We ran HSE06 ΔSCF on r2SCAN+rVV10 geometries on a surface Al atom (bonded to 6 O; 1.6 Å below the adsorbate-free surface's top heavy atom) beside reacted H2S (split into SH (on Al) and H (on O)) on hydroxylated (1-102) surface of α-Al2O3 with OH coverages of 4.1 nm⁻² (terminal) and 4.1 nm⁻² (bridging) (0.82 nm⁻² coverage) (remark: its lab check passed, but had no case like this; other products may be lower) and found that its core-level Al 2p3/2 binding-energy shift (relative to the substrate's own line) is 0.29 eV.
When a surface Al atom (bonded to 3 N, and to C of the adsorbate; 1.7 Å below the adsorbate-free surface's top heavy atom) beside intact adsorbed InMe3 on (0001)-oriented AlN with three-quarters of a monolayer of fluorine atoms, referenced to the topmost aluminum layer (1.00 nm⁻² coverage) is calculated with PBEsol ΔSCF on r2SCAN+rVV10 geometries (remark: its lab check passed, but had no case like this; the slab has an unscreened polarization field; partly dissociated, with a bond stretched by over 18%; the slab's own field lowers the top's lines by roughly 0.55 eV against the substrate's; at best metastable, as a reacted form is lower; a bond of the surface opens), the core-level Al 2p3/2 binding-energy shift (relative to the substrate's own line) is -0.67 eV.
When an Al atom (in C4H10Al; bonded to 2 C, and to Ge of the surface) of reacted AlEt3 (split into C4H10Al (on Ge) and C2H5 (on Ge)) on clean Ge(100)-p(2×2) surface with asymmetric dimers (0.78 nm⁻² coverage) is calculated with r2SCAN ΔSCF on r2SCAN+rVV10 geometries (remark: not checked against measurements; other products may be lower), the core-level Al 2p3/2 binding-energy shift (relative to Al bonded to 3 C in gaseous AlEt3) is -1.10 eV, the initial-state part of the Al 2p3/2 shift (relative to Al bonded to 3 C in gaseous AlEt3) is 1.33 eV and the final-state (screening) part of the Al 2p3/2 shift (relative to Al bonded to 3 C in gaseous AlEt3) is -2.43 eV.
When an Al atom (in C4H10AlO; bonded to O and C, and to 2 O of the surface) of the adsorbed product of the step O-H* + AlMe2(OiPr) → O-AlMe(OiPr)* + CH4 on hydroxylated (-111) surface of monoclinic HfO2 (2.3 terminal OH/nm², 2.3 bridging OH/nm², 2.3 H2O/nm²) (0.76 nm⁻² coverage) is calculated with r2SCAN ΔSCF on r2SCAN+rVV10 geometries (remark: not checked against measurements; the product may have lower forms), the core-level Al 2p3/2 binding-energy shift (relative to Al bonded to O and 2 C in gaseous AlMe2(OiPr)) is -0.60 eV, the initial-state part of the Al 2p3/2 shift (relative to Al bonded to O and 2 C in gaseous AlMe2(OiPr)) is 0.42 eV and the final-state (screening) part of the Al 2p3/2 shift (relative to Al bonded to O and 2 C in gaseous AlMe2(OiPr)) is -1.02 eV.